First-principles data

We ran DFT (r2SCAN) on one B atom captured by the Mo monovacancy in MoN (space group Pnma, no. 62) (B next to 3 N) (remark: not checked against measurements) and found that its binding energy of interstitial boron to the vacancy excluding ZPE (positive for attraction) is 2.64 eV and its interstitial B–vacancy binding energy including zero-point energy (positive = attractive) is 2.63 eV.
When interstitial O in amorphous Ga-Zn oxide (Ga:Zn = 1:5) (at a site where it rests at charge 0 as a peroxide ion, with O bonded to Zn at 2.02 Å, Zn at 2.03 Å, Zn at 2.10 Å, and O bonded to Zn at 1.96 Å, Zn at 2.16 Å) is calculated with DD-PBE0 (remark: a learned potential made the glass; not checked against measurements, and a related check on crystals missed; a single hole may be bound too weakly; one site in one model; a lower form exists; includes a lasting rearrangement of the glass), the effective two-electron correlation energy (U_eff) is -0.98 eV.
We ran DFT (r2SCAN) on N on O's site next to N on O's site in HfZrO4 (space group Pc) (polar orthorhombic phase, Hf and Zr in alternate (001) planes, charge +3, at a 3-fold site of O and a 4-fold site of O, C1 symmetry, atom: one of the defect's two N, with 1 N, 2 Hf and 1 Zr as neighbours) and found that its largest wavenumber from the one-atom partial Hessian (rest of the lattice frozen) is 1402 cm⁻¹, its second-highest vibrational wavenumber from the single-atom partial Hessian (all other atoms frozen) is 321 cm⁻¹ and its lowest principal Einstein frequency of the atom with the rest of the lattice held fixed is 270 cm⁻¹.
We ran r²SCAN ΔSCF on an O atom (neighbours Ga at 1.82 Å (which has 4 O), Ga at 1.83 Å (4 O), Ga at 2.08 Å (3 O); 3.13 Å from the defect) at an O vacancy holding one H (charge -1; as H on metal; the missing O was bonded to 4 Ga; nearest metals Ga at 1.4 Å, Ga at 1.8 Å, Ga at 2.3 Å, Ga at 2.5 Å and Ga at 3.3 Å) in amorphous In-Ga oxide (In:Ga = 1:5) (remark: not checked against measurements; a learned potential made the glass; it may ionize in a larger cell; metals trap two of the electrons, and in HSE06 such forms are almost never as stable as charge +1; without the cell's charged background, about 0.2 eV higher per unit of positive charge) and found that its ΔEB(O 1s) with respect to the pristine-film O average is -0.16 eV.
When the C–Ga complex (CN–GaAl) in wurtzite AlN (space group P6_3mc, no. 186) (charge +1, spin 1, about C1 symmetry) is calculated with hybrid DFT (HSE06), the net unpaired spin on all aluminum atoms combined is 0.18 electrons, the net unpaired spin on all carbon atoms combined is 1.22 electrons, the net unpaired spin on all gallium atoms combined is 0.02 electrons and the net unpaired spin on all nitrogen atoms combined is 0.57 electrons.
We ran r²SCAN+rVV10//rev-vdW-DF2 on the reaction MoH2Cp2* → MoH2(cyclo[CCHCHCHCH])(Cp)* + H* on Mo(321) precovered with 10.8 O per nm² (1.67 nm² cell) (remark: the same calculation in rev-vdW-DF2 missed its lab check on clean surfaces' barriers; the barrier may be too low, as DFT didn't follow the whole path; the path may rise further; only an estimate, as no saddle converged) and found that its ETS relative to the gas-phase reactant is -1.41 eV.
We ran r²SCAN+rVV10 on the etch step SOCl2(g) → Cl (on 1 Ni) + SOCl (on 2 Ni and 1 O), with the surface's Ni-O parted (SOCl2 breaking its S-Cl bond) on bare NiO(100) (1.38 nm² cell) (remark: no Hubbard U; the saddle covers only a later part of the step; the saddle may be that of another motion) and found that its chlorine-sulfur distance in the transition-state geometry, for the bond that breaks is 5.57 Å and its minimum possible magnitude of the TS imaginary frequency is 39 cm⁻¹.
We ran DFT (r2SCAN) on 3.0×10²¹ cm⁻³ Mn-doped SiC (polytype 4H, P63mc, Si-site dopant fraction 6.25%) (periodic array of neutral dopants, site beside 4 C (quasi-cubic), at the undoped r2SCAN lattice, site symmetry 3m) (remark: not checked against measurements; another form is close in energy, and other methods may prefer it) and found that its mean Mn nearest-neighbour bond length is 1.959 Å, its length of the shortest bond to manganese is 1.955 Å, its longest bond distance from Mn to its first coordination shell is 1.970 Å, its displacement Δr of Mn relative to the host lattice site is 0.02 Å, its total spin moment per impurity is 3 Bohr magnetons and its average bond length of the replaced host atom before doping is 1.885 Å.
When one B atom captured by the C monovacancy in CHf (space group Fm-3m, no. 225) (B next to 6 Hf, including the vacancy's formation, B taken from B2H6 with release of H2, removed C referred to the pure element) is calculated with RPBE on rescaled r²SCAN geometries (remark: not checked against measurements), the heat of solution without zero-point correction is 1.39 eV and the ZPE-corrected solution energy (ZPE from r2SCAN) is 1.07 eV.
We ran r²SCAN on r²SCAN+rVV10 geometries on an S atom (bonded to C, and to Hf of the surface) of intact adsorbed COS on hydroxylated monoclinic HfO2(-111), with 2.3 terminal OH and 2.3 bridging OH per nm² (coverage 0.76 per nm²) (remark: at best metastable, as a reacted form is lower) and found that its Bader charge on S in the ground state is -0.04 e, its QTAIM charge of S in the presence of the core hole, including the hole's charge is -0.01 e and its number of electrons gained by the adsorbate on core-hole formation from Bader analysis, which overestimates the charge transfer is 0.33.
When the Ti–vacancy complex (TiZr–VO) in monoclinic O2Zr (charge -1, spin 1/2, on the O site with 3 Zr at a mean 2.09 Å, about C1 symmetry, nucleus: Zr with 6 O at 2.04 to 2.29 Å, 3.36 Å from the atom with the most spin) is calculated with r²SCAN on HSE06 geometries (remark: hardly checked against measurements for such a metal; the isotropic part is numerically unsure by about 3 MHz; the isotropic part lacks core polarization; in a test radical the isotropic part was over 25% off the all-electron value), the isotropic ⁹¹Zr HFCC is 19.9 MHz.
We ran LAK on r²SCAN geometries on an O atom (bonded to 1 In and 3 Zn at 1.95 to 2.23 Å) in amorphous In-Ga-Zn-O (In:Ga:Zn = 2:1:2) (defect-free, quenched sample 5) (remark: such values missed their lab check; a learned potential made the glass) and found that its ¹⁷O quadrupole coupling constant (C_Q) is 2.62 MHz.
When the gas-phase ligand exchange CoCl2 + SiH2Cl2 → CoHCl + SiHCl3 is calculated with transition-state theory with Eckart tunneling on ωB97M-V//ωB97X-D3(BJ) (remark: not checked against measurements), the log10 of the per-collision reaction probability at 100 °C in the high-pressure limit is -12.2, the log10 of the per-collision reaction probability at 200 °C in the high-pressure limit is -10.6, the log10 of the per-collision reaction probability at 300 °C in the high-pressure limit is -9.5 and the log10 of the per-collision reaction probability at 400 °C in the high-pressure limit is -8.7.
We ran HSE06 at r²SCAN's lattice on the Hf–O complex (Hf_Y–O_i) in cubic O3Y2 (charge -1, C1 symmetry) and found that its length of the defect's O-Hf bond is 2.045 Å.
When the etch step (*O)3Si(NH2) + HCl(g) → (*O)2SiCl(NH2) + *OH (HCl breaking the Si-O back bond) on (101) face of α-cristobalite SiO2 carrying 4.9 NH2 per nm² (1.63 nm² cell) is calculated with rev-vdW-DF2//r²SCAN+rVV10 (remark: r2SCAN+rVV10 missed its lab check on barriers; a higher saddle may lie on the way; the surface is metastable, as it has a lower form), the transition state energy ETS referenced to the free reactants is 1.05 eV and the backward barrier is 0.25 eV.
When the Si–vacancy complex (SiLa–VLa) in A-type La2O3 (charge -1, spin 1/2, about C1 symmetry, nucleus: La with 7 O at 2.26 to 2.93 Å, 2.51 Å from the atom with the most spin) is calculated with DD-PBE0 on HSE06 geometries (remark: this charge is never the stable one), the atomic spin population (Voronoi partitioning) is -0.005 electrons.
When a free-standing (100) film of 6 cation layers cut from polar orthorhombic (Pca21) ZrO2 (polar axis c, 1×2 cell, bare, doped with 2 Lu for Zr and 1 O vacancy per 51 Å² cell, dopants in the middle layers) is calculated with r²SCAN+rVV10 (remark: not checked against measurements; the doped film is only metastable; includes a rearrangement of a face), the Lu incorporation energy from bixbyite Lu2O3 with monoclinic ZrO2 formed is 0.581 eV per Lu and the abs. change in face-to-face E_vac offset (doped vs. undoped) is 0.29 eV.
We ran HISS on O-site Cl (ClO) in Cu2O (space group Pn-3m, no. 224) (net spin 0 μB at charge +1 and 1 μB at charge 0) (remark: it has rearranged away from the named sites; one charge is never the lowest (negative U); one vibration describes it poorly; such values missed their lab check) and found that its Huang–Rhys S of the final charge state +1 after a vertical transition at the geometry of charge state 0 is 95, its effective vibrational quantum ħΩ at charge +1 along the generalized coordinate Q between charge states +1 and 0 is 15 meV, its effective vibrational quantum ħΩ at charge 0 along the generalized coordinate Q between charge states +1 and 0 is 16 meV and its 0 K emission peak width (FWHM) for capture of a VBM hole by the 0 charge state is 0.17 eV.
When a lone Al adatom on stepped Os(0001) at the B step (triangular microfacet) is calculated with DFT (PBEsol) (remark: the same calculation in r2SCAN+rVV10 missed its lab check on metal adatoms), the adatom adsorption energy at the lower step edge, referenced to the isolated atom (negative if bound) is -5.224 eV.
When a shorted capacitor of polar (Pca21) ZrO2 (001) between Ti-ended TiN(111) electrodes (8 cation planes thick, rock-salt TiN strained to fit the film, abrupt single-domain model, polarization counted from cubic fluorite, with 1/2 O removed and 1/2 N added for each outermost cation at its top interface, polarized away from the top interface) is calculated with PBEsol on r²SCAN+rVV10 geometries (remark: not checked against measurements; includes any change in the interface's reconstruction), the energy change from the stoichiometric interface (relative to O2 and N2 at 0 K, uncorrected) is 1.95 eV per O replaced.
When the 8-formula-unit CaTiO3 perovskite supercell with 1 C substituted for Ti (stress-free, space group P1, pseudocubic axes a ≤ b ≤ c, single domain at 0 K and fixed strain) is calculated with DFT (LDA) (remark: the same calculation in r2SCAN+rVV10 missed its lab check; the cell is polar, so this may be a frozen ferroelectric's response; r2SCAN+rVV10 overestimates undoped CaTiO3's permittivity), the orientationally averaged static dielectric constant is 75.7, the total (electronic + ionic) dielectric constant along a is 59.0, the static κ along the b axis is 73.3 and the static k value in the c direction is 94.8.
We ran PBE0-D3(BJ)//ωB97X-D3(BJ) on the gas-phase silylation reaction NiCl2 + SiH2Cl2 → Ni(SiHCl2)Cl + HCl (remark: not checked against measurements; the saddle lies below the separated products) and found that its enthalpy barrier at 298 K with respect to the free reactants on the triplet potential energy surface is 87.2 kJ/mol.
We ran LAK ΔSCF on r²SCAN geometries on an N atom (bonded to 5 Ta at 2.11 to 2.28 Å; 2.5 Å from the defect's centre; in the electrode's outer plane) at interstitial O (1.9 Å into the amorphous HfO2 from the electrode's outer plane) in a stack of amorphous HfO2 between TaN(001) electrodes with 4.8 more O per nm² (remark: atoms' shifts narrowly missed their lab check; one small model of the interface; the stack has a lower, rebuilt form; includes a wider rearrangement of the stack) and found that its N 1s CLS vs. the same atom with the defect absent is -0.35 eV.
When wurtzite Zn0.67Mg0.33O with S on 2.08% of the anion sites (stress-free, one quasi-random Zn32Mg16O47S cell, lowest unconstrained path found for polarization reversal in 48 formula units) is calculated with r²SCAN+rVV10 (remark: not checked against measurements; its saddle is one of uniform reversal), the ferroelectric switching barrier is 61.0 meV per formula unit.
We ran CCSD(T)//ωB97X-D3(BJ) on the gas-phase oxidative addition of N2H4 to Rh(CH2CHCH2)(CO) to form Rh(CH2CHCH2)(NH2)2(CO) (remark: the same calculation in ωB97M-V missed its lab check on transition metals' reaction enthalpies; a species has a lower, rearranged form) and found that its reaction enthalpy ΔHr (298 K) is -129.1 kJ/mol.
We ran DFT (r2SCAN) on the As–Be complex (AsB–BeB) in c-AsB (in its lowest form at each charge) (remark: not checked against measurements) and found that its relaxation volume of the defect with charge 0 is 23.1 Å3, its min. slope of formation energy vs. (001) biaxial tensile strain across orientational variants of the defect, charge 0 is -318 meV/%, its max. slope of formation energy vs. (001) biaxial tensile strain across orientational variants of the defect, charge 0 is -299 meV/%, its dE_f/dε for uniaxial stress ∥ [110] (ε > 0 in tension, q = 0, min. over orientations) is -165 meV/% and its rate of change of the formation energy with uniaxial-stress tensile strain along [110], q = 0, highest value over orientations is -129 meV/%.
We ran DFT (PBEsol) on interstitial C next to a vacancy of Al in Al3Ta (space group I4/mmm) (vacancy on the 4d Al site, D022 structure) (remark: not checked against measurements) and found that its formation energy relative to the most stable C site in the extreme Al-rich limit, where a native defect has zero formation energy is 1.57 eV, its formation energy relative to the most stable C site in the extreme Ta-rich limit, where a native defect has zero formation energy is 0.82 eV and its ΔEf relative to the most stable C site (midpoint chemical potentials) is 1.19 eV.
When the etch step (*Ge)(*GeH)Ge(OH)2 + HF(g) → (*Ge)GeF(OH)2 + *GeH2 (HF breaking the Ge-Ge chain bond; once the site has reacted with 1 H2O) on H/Ge(110) at a coverage of one H on every top-layer Ge atom (1.36 nm² cell) is calculated with transition-state theory on HSE06-D3(BJ)//r²SCAN+rVV10 (remark: r2SCAN+rVV10 missed its lab check on barriers; a higher saddle may lie on the way), the log10 of the forward rate per vacant site (s⁻¹) from the gas at a reactant partial pressure of 1 Torr and 25 °C is -18.7, the log10 of the forward rate per vacant site (s⁻¹) from the gas at a reactant partial pressure of 1 Torr and 250 °C is -9.5, the log10 of the forward rate per vacant site (s⁻¹) from the gas at a reactant partial pressure of 1 Torr and 600 °C is -4.5, the log base 10 of the per-second reaction rate constant of the adsorbed species at 25 °C is -17.9, the log base 10 of the per-second reaction rate constant of the adsorbed species at 250 °C is -4.8 and the log base 10 of the per-second reaction rate constant of the adsorbed species at 600 °C is 2.2.
We ran DFT (r2SCAN) on an O atom (bonded to 2 In and 2 Zn; 3.12 Å from the defect) at an O vacancy with one H 3.7 Å away (charge -1; as H on metal; the missing O was bonded to 1 In and 2 Zn; the metals nearest to the vacant site are Zn at 1.7 Å, In at 1.8 Å, Zn at 1.8 Å, Zn at 3.0 Å and In at 3.4 Å) in amorphous indium zinc oxide with an atomic In:Zn ratio of 2:1 (remark: not checked against measurements; a learned potential made the glass; it may ionize in a larger cell; metals trap two of the electrons, and in HSE06 such forms are almost never as stable as charge +1; without the cell's charged background, about 0.2 eV higher per unit of positive charge; with the core hole its sign may differ) and found that its O 1s binding energy shift in the initial-state approximation, relative to the O mean in the pristine film is -0.01 eV and its initial-state ΔBE(O 1s) vs. the same atom without the defect is -0.15 eV.
We ran hybrid DFT (HSE06) on the Hf–Si complex (HfAl–SiAl) in sapphire (Al2O3) (in its lowest form at each charge) (remark: the pair may not be bound; not checked against measurements) and found that its defect relaxation volume in charge state +2 at EF = E_VBM is 8.7 Å3, its relaxation volume in charge state +2 with the Fermi level at the conduction band minimum is 25.1 Å3, its gradient of formation energy against tensile biaxial strain, (001) plane, charge +2, p-type limit (EF at VBM) is -70 meV/%, its strain sensitivity of the defect formation energy under [100] uniaxial tensile stress, signed minimum over orientations (q = +2, Fermi level at VBM) is -42 meV/% and its max. dE_f/dε over orientations (uniaxial stress ∥ [100], tensile ε > 0, q = +2, EF = E_VBM) is -12 meV/%.
We ran optB88-vdW//rev-vdW-DF2 on the dissociation of SiHF* into SiH* and F* on the Si-terminated HfSi(210) surface (lattice parameters b < c < a) (remark: not checked against measurements) and found that its ΔE of reaction with adsorbates at infinite separation is -0.25 eV.
When a short-circuited V(001)/PbZr0.5Ti0.5O3(001)/V(001) capacitor with a tetragonal P4mm film (17 cation planes thick, ending in PbO, ordered alloy, bcc V strained to fit the film, single domain, planes counted from the interface that the polarization points away from) is calculated with r²SCAN+rVV10 (remark: not checked against measurements; the electrode is strained by up to 5.3%; an interface reacted), the DOS(EF) of cation plane 1 is 0.26 per eV per cation, the DOS(EF) of cation plane 2 is 0.028 per eV per cation, the DOS(EF) of cation plane 3 is 0.0047 per eV per cation, the DOS(EF) of cation plane 4 is 0.0013 per eV per cation, the DOS(EF) of cation plane 5 is 0.00011 per eV per cation and the DOS(EF) of cation plane 6 is 4.5e-05 per eV per cation.